DFT results

crystal, space group, theory, plasma energy ħω_p [eV], rms Fermi velocity ⟨v_F²⟩^(1/2) [×10⁵ m/s], ρλ [×10⁻¹⁶ Ω m²], "ωp,min [eV]", maximum Drude plasma frequency [eV], figure of merit ρλ along the optimal transport axis [×10⁻¹⁶ Ω m²]
Pd3Au2Al2, C2/m, r²SCAN, 6.15, 8.56, 11.4, 5.21, 6.66, 9.62